First-principles data

Formula; Symmetry; Method; Remark; Mixing energy relative to Ba2Au2Sn and Sr2Au2Sn in the Immm structure [meV atom⁻¹]
ordered Ba0.5Sr1.5Au2Sn; C2; DFT (LDA); doubtful: it includes the strain energy of another functional's geometry; 6.507